Computed values

AlZnCe₃S₇ (P6₃), at 600 K
functional: r²SCAN
frequency ω at which the normalized cumulative κL of 100 nm grains reaches 50%: 39 1/cm
frequency ω at which the normalized cumulative κL of 100 nm grains reaches 90%: 109 1/cm

6H-SiC, n-type carriers
functional: PBEsol on HSE06 bands
300 K effective mass for conductivity in the a direction: 0.36 m₀
c-axis conductivity mass at 300 K: 3.4 m₀